Simulation summary

According to r²SCAN, near-interface Au_Si in the Si$_4$O$_5$N$_2$/Si(001) system (at a depth of 3.4 Å in the Si from interface 1) (remark: one site in one model; one charge is only metastable) has a (+1/0) charge transition level above the Si VBM of -0.02 eV and a (-1/-2) charge transition level above the Si VBM of 1.02 eV.
According to TASK, C on Si's site near the interface of SiO2 on Si(001) (model 3) (at a depth of 1.4 Å in amorphous SiO$_2$ from interface 2, 4-fold coordinated by O) (remark: one site in one model; one charge is only metastable; the same calculation in HSE06 missed its lab check) has a (0/-1) charge transition level above the Si VBM of 2.21 eV.
At the HSE06 level, an N vacancy with added H and F near the interface of Si3N4 on Si(001) (0.1 Å into the Si from interface 1) (remark: one site in one model; one charge is only metastable; this method missed its lab check) shows a (0/-1) charge transition level above the Si VBM of 1.27 eV.
At the HISS level, an O vacancy with added F near the interface of Al-doped HfO$_2$/SiO$_2$ on Si(001) (0.5 Å into the amorphous SiO2 from interface 2, the first interface of SiO2 with HfO2) (remark: one site in one model; one charge is only metastable; includes a wider rearrangement of the stack; the same calculation in HSE06 missed its lab check) shows a (+1/0) charge transition level above the Si VBM of 2.35 eV.
According to HSE06, a V_O–2H complex near the HfO$_2$/Si(001) interface (d = 6.5 Å from interface 1 (upper Si(001)/a-HfO$_2$ interface) into amorphous HfO$_2$) (remark: one site in one model; one charge is only metastable; the passivant doesn't stay bonded at the defect; an unsure charge correction; its depth differs with its charge; this method missed its lab check) has a (+4/+2) charge transition level above the Si VBM of -0.43 eV and a (+3/+2) charge transition level above the Si VBM of -1.48 eV.